Simulation summary

Calculations on a neutral Ru vacancy (V<sub>Ru</sub>) in CoRuMoTi<sub>3</sub> [P4mm] (24-atom host supercell, chemical potentials taken from the elemental phases) with r²SCAN+rVV10 yield an energy of formation of 2.65 eV.

Calculations on YFrS<sub>2</sub> [R-3m] with r²SCAN+SOC yield a V/N of 29.9 Å^3/atom.

Calculations on a film with its surfaces parallel to the (10-10) planes of CsBr (approximately 13 Å thick, with Rb on the outermost Cs sites) with DFT-HSE06 yield an electron affinity (EA) of 0.89 eV.

Measurements on Pb0.5Sr0.5TiO3 (alloy) find an optical gap of 3.55 eV (film). With vdW-DF-cx, we obtain for Ti<sub>2</sub>PbSrO<sub>6</sub> [C2/m] a theoretical width of the largest electronic gap close to E<sub>F</sub> of 2.710 eV and a theoretical energy separation between the highest filled and lowest empty states of 2.710 eV.

With DFT-r2SCAN, we obtain for a neutral Cl vacancy (V<sub>Cl</sub>) (site 2 of 2) in In<sub>2</sub>LaKCl<sub>6</sub> [R3] (supercell of 30 atoms) a total spin moment per cell of 1 μ_B and a maximum local spin moment of 0.142 μ_B.

Calculations on AuLaBa<sub>2</sub> (110) [P4mm] (13.8 Å thick film) with BEEF-vdW yield a density of states N(E) averaged over approximately E<sub>F</sub> ± 0.2 eV of 1.609 states/eV per atom.

With DFT-PBEsol, we obtain for a (0001) film of Mg3Bi2 (about 14 Å thick) a lattice parameter a of 7.514 angstrom, a mean nearest-neighbor separation of 2.885 angstrom and a thickness excluding van der Waals radii of 14.18 angstrom.

With DFT (LDA), we obtain for the neutral C interstitial (C<sub>i</sub>) in Pt<sub>14</sub>FeTa [P4/mmm] (32-atom host supercell, chemical potentials taken from the elemental phases) (remark: doubtful: it includes the strain energy of another functional's geometry) an energy of formation of 1.48 eV.

With DFT-HSE06, we obtain for a substitutional B impurity at the Ge site (B<sub>Ge</sub>) (site 1 of 9) in Ge<sub>9</sub>Si<sub>5</sub> [Imm2] (on 1 of 18 sublattice sites) a theoretical width of the largest electronic gap close to E<sub>F</sub> of 0.733 eV and a theoretical energy separation between the highest filled and lowest empty states of 0.000 eV.

Calculations on Pt<sub>2</sub>TaHfSi<sub>2</sub> [Pmn2<sub>1</sub>] with DFT-r2SCAN yield a mass per unit volume of 14.40 g/cm3, a mean nearest-neighbor separation of 2.514 angstrom, a lattice parameter a of 3.844 angstrom, a b of 6.491 angstrom, a unit-cell parameter c of 7.447 angstrom and an average distance d<sub>avg</sub> from Hf to the 15 nearest atoms of 3.002 angstrom.

With DFT-HSE06, we obtain for a substitutional Cu impurity at the Mn site (Cu<sub>Mn</sub>) (4-fold site) in NiMn<sub>5</sub>S<sub>8</sub> [I-4m2] (on 1 of 10 sublattice sites) a density of states N(E) averaged over approximately E<sub>F</sub> ± 0.4 eV of 0.262 states/eV per atom, a spin polarization P close to the Fermi level of 97.05 %, a total spin moment per cell of 22 μ_B and a maximum local spin moment of 3.904 μ_B.

With DFT-PBEsol, we obtain for the (11-20) surface of TiSiC2 [P3m1] (4.9 Å film) an ionisation energy of 4.31 eV.

With DFT (LDA), we obtain for a substitutional Mo impurity at the Cr site (Mo<sub>Cr</sub>) in full-Heusler GaCo<sub>2</sub>Cr (on 1 of 8 sublattice sites) a density of states N(E) averaged over approximately E<sub>F</sub> ± 0.4 eV of 1.013 states/eV per atom, a spin polarization P close to the Fermi level of 66.02 %, a total spin moment per cell of 24.16 μ_B and a maximum local spin moment of 1.669 μ_B.

With DFT-HSE06, we obtain for a sheet of V3CrSe8 [R-3m] (2 layers) an E<sub>vac</sub> − E<sub>F</sub> of 5.85 eV.

Calculations on VNb<sub>2</sub>Ta<sub>4</sub> [P2<sub>1</sub>/m] with PET-OMat-S (machine-learned potential) yield a G<sub>VRH</sub> of 22.97 GPa, an aggregate Young's modulus Y (VRH) of 66.05 GPa, a highest Γ-point phonon frequency of the simulation cell of 194.6 1/cm, a ΔE<sub>mix</sub> vs. R-3m Ta<sub>4</sub>Nb<sub>3</sub> and R-3m Ta<sub>4</sub>V<sub>3</sub> of 15.41 meV/atom, a ν<sub>H</sub> of 0.438 and a longitudinal wave velocity of the polycrystalline aggregate of 4.013 km/s.

Calculations on a substitutional Bi impurity at the Sn site (Bi<sub>Sn</sub>) in zeta-Sn<sub>3</sub>Cu<sub>10</sub> [P6<sub>3</sub>/m] (on 1 of 6 sublattice sites) with PET-MAD-S 1.6 (machine-learned potential) yield a substitutional energy of 0.91 eV.

Calculations on the (110) surface of Zr4PtAg [P4/mmm] (9.4 Å film) with PET-MAD-S 1.6 (machine-learned potential) yield an E<sub>surf</sub> of 1.74 J m-2.

Calculations on the neutral F interstitial (F<sub>i</sub>) in K<sub>2</sub>SiH<sub>6</sub> [Fm-3m] (supercell of 36 atoms) with DFT (LDA) (remark: doubtful: the run may have ended in a false, metastable or unconverged electronic or spin state) yield a total spin moment per cell of 0.011 μ_B and a maximum local spin moment of 0.001 μ_B.

With DFT-HSE06, we obtain for the neutral O interstitial (O<sub>i</sub>) in Rh<sub>5</sub>Ir<sub>4</sub> [I4/mmm] (Rh-rich environment, 27 atoms per supercell) (remark: doubtful: it includes the strain energy of another functional's geometry) an energy of formation of 3.39 eV.

Calculations on Gd<sub>2</sub>OS<sub>2</sub> (010) [P2<sub>1</sub>/c] (10.4 Å thick film) with DFT-PBEsol yield a maximum local spin moment of 6.852 μ_B.

With DFT-r2SCAN, we obtain for a substitutional Ge impurity at the Ga site (Ge<sub>Ga</sub>) in chalcopyrite GaCuS<sub>2</sub> (on 1 of 8 sublattice sites) (remark: doubtful) a total spin moment per cell of 0.110 μ_B and a maximum local spin moment of 0.018 μ_B.

With vdW-DF-C09, we obtain for a substitutional Au impurity at the Ag site (Au<sub>Ag</sub>) (14-fold site) in Cu<sub>4</sub>Ag<sub>8</sub>La [C2/m] (on 1 of 16 sublattice sites) (remark: doubtful: it includes the strain energy of another functional's geometry) a substitutional energy of -0.36 eV.

With WC, we obtain for the (001) surface of MoNi2 [Cmcm] (10.4 Å film) (remark: doubtful: it includes the strain energy of another functional's geometry) an E<sub>surf</sub> of 2.55 J m-2.

With MS-PBEl, we obtain for a neutral S-on-Se antisite defect (S<sub>Se</sub>) in a sheet of Sn<sub>3</sub>S<sub>4</sub>Se<sub>2</sub> (supercell of 36 atoms) (remark: doubtful) an electron affinity (EA) of 4.90 eV.